Calculated properties

orthorhombic AsNb₃P₂ (Imm2), +1% [100] uniaxial strain by GGA-PBE -> maximum distance from Nb to its first-shell neighbors 2.627 Å, mean transverse strain ε_trans -0.322 %
orthorhombic Nb₂WMo intermetallic (Pmm2) by GGA-PBE -> maximum distance from Nb to its first-shell neighbors 3.282 Å
monoclinic HfTiNb₂Si₄ (hafnium titanium niobium silicide) (Pm), +0.75% equibiaxial strain in (100) by r2SCAN meta-GGA -> maximum distance from Nb to its first-shell neighbors 2.821 Å, relative change in the (100) interplanar spacing -0.430 %
orthorhombic Ti₂Nb₃Mo₃ intermetallic (Pmm2), -1.2% equibiaxial strain in (010) by r2SCAN meta-GGA -> maximum distance from Nb to its first-shell neighbors 3.296 Å, relative change in the (010) interplanar spacing 1.440 %
orthorhombic NbMoO₅ (niobium molybdenum oxide) (Amm2), -2.4% equibiaxial strain in (001) by GGA-PBEsol -> maximum distance from Nb to its first-shell neighbors 2.000 Å, relative change in the (001) interplanar spacing 2.385 %
monoclinic TaNb₄N₅ (tantalum niobium nitride) (C2/m), external pressure of 15 GPa by r2SCAN meta-GGA -> maximum distance from Nb to its first-shell neighbors 2.353 Å, volume change -4.361 %
orthorhombic Ta₃Nb₃Ga₂ intermetallic (Pmm2), -1% [100] uniaxial strain by GGA-PBEsol -> maximum distance from Nb to its first-shell neighbors 3.177 Å, mean transverse strain ε_trans 0.304 %
monoclinic TaNb₃P₄ (tantalum niobium phosphide) (C2), +1.5% [100] uniaxial strain by r2SCAN meta-GGA -> maximum distance from Nb to its first-shell neighbors 2.572 Å, mean transverse strain ε_trans -0.319 %
orthorhombic Ge₂Nb₃Si₂Zr (Pmm2), +1.6% equibiaxial strain in (001) by GGA-PBEsol -> maximum distance from Nb to its first-shell neighbors 3.121 Å, relative change in the (001) interplanar spacing -1.756 %
NbPtSe4 (P2/m), at 2 GPa by PBE+D3(BJ) -> maximum distance from Nb to its first-shell neighbors 2.601 Å, volume change -3.927 %
monoclinic NbWMo₂ intermetallic (Pm), +1.5% equibiaxial strain in (001) by GGA-PBE -> maximum distance from Nb to its first-shell neighbors 2.835 Å, relative change in the (001) interplanar spacing -1.373 %
orthorhombic RbNb₂O₅ (rubidium niobium oxide) (Cmmm), -1.5% equibiaxial strain in (001) by r2SCAN meta-GGA -> maximum distance from Nb to its first-shell neighbors 2.132 Å, relative change in the (001) interplanar spacing 0.309 %
orthorhombic HfTa₂NbN₄ (hafnium tantalum niobium nitride) (Cmmm), external pressure of 1.5 GPa by GGA-PBE -> maximum distance from Nb to its first-shell neighbors 2.238 Å, volume change -0.482 %
orthorhombic Hf₂ZrNbO₈ (hafnium zirconium niobium oxide) (Pmm2), -1.5% equibiaxial strain in (001) by GGA-PBE -> maximum distance from Nb to its first-shell neighbors 2.029 Å, relative change in the (001) interplanar spacing 0.779 %
orthorhombic RuNbO₄ (ruthenium niobium oxide) (Cmmm), -1% equibiaxial strain in (001) by GGA-PBEsol -> maximum distance from Nb to its first-shell neighbors 2.012 Å, relative change in the (001) interplanar spacing 0.877 %
monoclinic AsNb₄P₃ (C2), +1.6% equibiaxial strain in (001) by r2SCAN meta-GGA -> maximum distance from Nb to its first-shell neighbors 2.623 Å, relative change in the (001) interplanar spacing -0.674 %